First-principles data

Within r²SCAN on HSE06 geometries, C on N's site next to Sc on Al's site in wurtzite AlN [P63mc] (charge 0, spin 1/2, about C3v symmetry, nucleus: N with 4 Al at 1.88 to 1.90 Å, 3.16 Å from the atom with the most spin, mean of 6 alike) is found to have an e²Qq/h (¹⁴N) of -0.28 MHz and a net spin within the atom's Voronoi cell of 0.000 electrons.